PBEsol predicts that monoclinic CoAu2AgSn4 [P2/m] has a cell length a of 5.425 Å, a b-axis length of 4.150 Å, a lattice constant c of 7.335 Å, a density ρ of 10.42 g/cm³, an avg. NN distance rNN of 2.652 Å and a ∠(a, c) of the conventional cell of 91.63 degrees.
SevenNet-0 (machine-learned potential) predicts that cubic NaMg4Sc [F-43m] has a formation enthalpy of 0.10 eV atom⁻¹.
PBE gives HfTiO4 [P-4m2] (remark: without LO-TO splitting) a top zone-centre optical mode of 686 cm⁻¹.
PET-MAD-S 1.6 (machine-learned potential) predicts that trigonal ordered Ga0.5Al0.5P [P3m1] (ε_[0001] = -1.6%, uniaxial) has a strain energy of 2.876 meV/atom and a σ_uniaxial (tensile > 0) of -2.800 GPa.
GFN1-xTB (tight binding) predicts that SnGe [Pmma] (at 6 GPa) has an atomic volume of 26.2 Å³ per atom.
PBE gives trigonal YScGaN3 [P3m1] ((0001) biaxial strain, ε = -3%) (remark: without LO-TO splitting) a top zone-centre optical mode of 632 cm⁻¹.
r²SCAN gives Cs2NaInCl6 [Fm-3m] an atomic volume of 29.4 Å³ per atom.
WC gives monoclinic ordered AlTa0.5Nb0.5O4 [Cm] a lowest zone-centre optic mode frequency (negative when imaginary) of 106.8 cm⁻¹.